First-principles data

Ga5Al3Sb4As4 (space group Amm2)
functional: PET-OMAD-S (machine-learned potential)
formation energy: -0.21 eV per atom

Pt4AsP6N (space group P1)
functional: WC
remark: doubtful: it includes the strain energy of another functional's geometry
formation energy: -0.52 eV per atom

intermetallic Ti2Pd2LiAg (space group Amm2)
functional: PBEsol
formation energy: -0.33 eV per atom

CeSeH (space group P63/mmc)
functional: PBEsol
formation energy: -1.37 eV per atom

iron cobalt nickel silicide Fe6Co2NiSi3 (space group Imm2)
functional: r2SCAN
formation energy: -0.33 eV per atom

Al5As4Sb (space group R3m)
functional: PET-OMAD-S (machine-learned potential)
formation energy: -0.35 eV per atom

intermetallic V10CrMo (space group C2/m)
functional: MACE-MPA-0 (machine-learned potential)
formation energy: -0.03 eV per atom

Cu2NiSiS4 (space group I-42m)
functional: SevenNet-l3i5 (machine-learned potential)
remark: not the ground state
formation energy: -0.41 eV per atom

intermetallic Sr2ZnAl (space group R3m)
functional: rev-vdW-DF2
formation energy: -0.19 eV per atom

calcium iron lead oxide Ca3Fe2PbO9 (space group P-3m1)
functional: vdW-DF2
remark: doubtful: it includes the strain energy of another functional's geometry
formation energy: -2.20 eV per atom

MgAg2SnSSe3 (space group Cm)
functional: BLYP
formation energy: -0.58 eV per atom

Cs3RbN6I2 (space group P4)
functional: PET-OMat-S (machine-learned potential)
formation energy: -0.71 eV per atom